NaAgAl2S4 [Pc, #7] | r²SCANh | formation energy per atom: -1.2 eV/atom
Ni3Fe5AlCr3O15N [Cm, #8] | r2SCAN | formation energy per atom: -1.9 eV/atom
Lu4FeCo3C4 [Pmmm, #47] | PBEsol | formation energy per atom: -0.4 eV/atom
LiMn2N3 [R-3m, #166] | r2SCAN | formation energy per atom: -0.4 eV/atom
SiP2N4S [P-1, #2] | r²SCAN+rVV10 | formation energy per atom: -0.6 eV/atom
B46C13 [P1, #1] | r2SCAN | formation energy per atom: -0.1 eV/atom
VNi3P3 [P21/m, #11] | r²SCAN+rVV10 | formation energy per atom: -0.5 eV/atom
YTi4N5 [P-1, #2] | r2SCAN | formation energy per atom: -1.8 eV/atom